{"formula": "BaNi2F6", "sg": "P-31m, No. 162", "xc": "r2SCAN+U", "elastic constant (C11) [GPa]": 107, "elastic constant (C12) [GPa]": 60.7, "elastic constant (C13) [GPa]": 56.1, "elastic constant (C33) [GPa]": 91.8, "elastic constant (C44) [GPa]": 33.3, "elastic constant (C15) [GPa]": 13.5}
{"formula": "Rb2SiOSe2", "sg": "C2/m, No. 12", "xc": "r2SCAN+rVV10", "remark": "elastically unstable", "elastic constant (C11) [GPa]": 25.9, "elastic constant (C12) [GPa]": 2.9, "elastic constant (C13) [GPa]": 13.6, "elastic constant (C22) [GPa]": 47.7, "elastic constant (C23) [GPa]": -3.4, "elastic constant (C33) [GPa]": 33.6}